At the RPBE level, a (110)-oriented chalcopyrite lithium indium selenide surface shows a RPBE E_ads(CO₂, molecular) of -0.16 eV.
According to RPBE, a (0001)-oriented ilmenite cobalt(II) titanate surface has a RPBE E_ads(CO₂, molecular) of -0.08 eV.
According to RPBE, a (001) slab of tetragonal Mn₂Fe₄Ga₂H (manganese iron gallium hydride) in P4/mmm, no. 123 has a RPBE E_ads(CO₂, molecular) of -0.27 eV.
According to RPBE, a (100)-oriented monoclinic Fe-Co-In compound FeCo₆In₃ surface in P2₁/m, no. 11 has a RPBE E_ads(CO₂, molecular) of -0.56 eV.
According to RPBE, the (001) surface of NdCo2Ge2 in I4/mmm has a RPBE E_ads(CO₂, molecular) of -1.73 eV.
At the RPBE level, a (041) slab of orthorhombic Ca₅Ga₂As₆ (calcium gallium arsenide) in Pbam, no. 55 shows a RPBE E_ads(CO₂, molecular) of -0.89 eV.
According to RPBE, a (0001) slab of hexagonal CoNb₃S₆ (cobalt niobium sulfide) in P6₃22, no. 182 has a RPBE E_ads(CO₂, molecular) of -0.15 eV.
At the RPBE level, the (001) surface of Na6GaAs3 in P-1 shows a RPBE E_ads(CO₂, molecular) of -0.76 eV.
At the RPBE level, a (010)-oriented orthorhombic La-Co-Tl-Sn compound La₃Co₂TlSn₆ surface in Cmmm, no. 65 shows a RPBE E_ads(CO₂, molecular) of -1.12 eV.
According to RPBE, a (101̄4) slab of rhombohedral SrHfAs₂ (strontium hafnium arsenide) in R3̄m, no. 166 has a RPBE E_ads(CO₂, molecular) of -0.23 eV.
At the RPBE level, the (112) surface of ThGa2 in I41/amd shows a RPBE E_ads(CO₂, molecular) of -1.26 eV.
According to RPBE, a (001)-oriented monoclinic La-Zn-Al compound LaZnAl surface in C2/m, no. 12 has a RPBE E_ads(CO₂, molecular) of -1.53 eV.